Computed values

formula; space group; case; method; result
La4Au2Zn5Ag; No. 42; -; r²SCAN+SOC; D(E) averaged from about 0.4 eV below to about 0.4 eV above E_F 0.752 states/eV per atom
ScCoIr2B2; No. 66; (010) in-plane biaxial strain of +2%, no out-of-plane cell relaxation; GGA-PBEsol; "D(E) averaged from about 0.4 eV below to about 0.4 eV above E_F 0.484 states/eV per atom; E(ε) − E(0) 17.02 meV per atom; average in-plane stress (σ_xx + σ_yy)/2 (tensile > 0) 10.91 GPa"
Zr6C5; C2/m; -; rev-vdW-DF2; D(E) averaged from about 0.4 eV below to about 0.4 eV above E_F 0.290 states/eV per atom
mercury telluride; No. 21; -; rVV10; D(E) averaged from about 0.4 eV below to about 0.4 eV above E_F 0.098 states/eV per atom
BaCa3Ag4Sn4; No. 5; -; MS2; D(E) averaged from about 0.4 eV below to about 0.4 eV above E_F 0.333 states/eV per atom
Ti2S3Se; No. 12; -; LDA; D(E) averaged from about 0.4 eV below to about 0.4 eV above E_F 0.320 states/eV per atom
A15 trimolybdenum silicide; No. 223; -; r²SCAN; D(E) averaged from about 0.4 eV below to about 0.4 eV above E_F 0.437 states/eV per atom
Pd4Te7Se; No. 156; -; GGA-PBEsol; "D(E) averaged from about 0.4 eV below to about 0.4 eV above E_F 0.459 states/eV per atom; shear modulus (VRH average) 27.67 GPa; Young's modulus (Voigt–Reuss–Hill average) 73.30 GPa; maximum zone-centre vibrational frequency of the computational cell 189.3 cm^-1; PdTe2–PdSe2 mixing energy (P-3m1 endmembers as reference) 4.586 meV per atom; isotropic Poisson ratio (VRH) 0.325"
TaAu4; No. 12; fixed VAu4 cell; HISS; D(E) averaged from about 0.4 eV below to about 0.4 eV above E_F 0.575 states/eV per atom
Sc3MnPb2; No. 164; -; r²SCAN; "D(E) averaged from about 0.4 eV below to about 0.4 eV above E_F 0.665 states/eV per atom; spin polarisation of the electronic states near the Fermi level -55.03 %; shear modulus (VRH average) 21.27 GPa; Young's modulus (Voigt–Reuss–Hill average) 57.88 GPa; maximum zone-centre vibrational frequency of the computational cell 208.1 cm^-1; maximum spin magnetic moment on a single atom 4.141 Bohr magnetons"
Ta5Ti3C4; No. 8; -; GAM; D(E) averaged from about 0.4 eV below to about 0.4 eV above E_F 0.636 states/eV per atom
La3Pt6CuAu2; C2/m; -; WC; D(E) averaged from about 0.4 eV below to about 0.4 eV above E_F 0.319 states/eV per atom
HfTaPdSb3; No. 24; -; HSE; D(E) averaged from about 0.4 eV below to about 0.4 eV above E_F 0.429 states/eV per atom
In2BiO2; Fmmm; -; LDA; D(E) averaged from about 0.4 eV below to about 0.4 eV above E_F 0.309 states/eV per atom
Sr4AgAu3Bi4; No. 8; -; vdW-DF-cx; D(E) averaged from about 0.4 eV below to about 0.4 eV above E_F 0.127 states/eV per atom
CsAg2Bi; No. 59; fixed CsNa2Bi cell; LDA; D(E) averaged from about 0.4 eV below to about 0.4 eV above E_F 0.186 states/eV per atom
In5AlN3P3; No. 156; shear strain of +5.4% between the [0001] and [1-100] directions; r²SCAN+SOC; "D(E) averaged from about 0.4 eV below to about 0.4 eV above E_F 0.053 states/eV per atom; E(ε) − E(0) 5.729 meV per atom; shear stress τ 1.744 GPa"
BaSrCu2Sb2; No. 44; -; r²SCAN+SOC; D(E) averaged from about 0.4 eV below to about 0.4 eV above E_F 0.176 states/eV per atom
Co6ZnGaSi4; No. 191; -; HSE12s; "D(E) averaged from about 0.4 eV below to about 0.4 eV above E_F 0.340 states/eV per atom; spin polarisation of the electronic states near the Fermi level -21.40 %; maximum spin magnetic moment on a single atom 1.856 Bohr magnetons"
La5Si2O12; No. 12; -; r²SCAN; "D(E) averaged from about 0.4 eV below to about 0.4 eV above E_F 0.554 states/eV per atom; maximum zone-centre vibrational frequency of the computational cell 699.4 cm^-1"
4Hb-tantalum disulfide; -; (0001) biaxial strain, ε = -0.5%; HSE06+D3(BJ); "D(E) averaged from about 0.4 eV below to about 0.4 eV above E_F 0.401 states/eV per atom; E(ε) − E(0) 0.807 meV per atom; average in-plane stress (σ_xx + σ_yy)/2 (tensile > 0) -1.423 GPa"
TiCu2; Cmcm; -; vdW-DF-cx; D(E) averaged from about 0.4 eV below to about 0.4 eV above E_F 0.611 states/eV per atom
HfZn2Ga; No. 22; -; rMS-RPBEl; D(E) averaged from about 0.4 eV below to about 0.4 eV above E_F 0.638 states/eV per atom
SrPdGe3; No. 42; -; r²SCAN; "D(E) averaged from about 0.4 eV below to about 0.4 eV above E_F 0.323 states/eV per atom; maximum zone-centre vibrational frequency of the computational cell 225.0 cm^-1"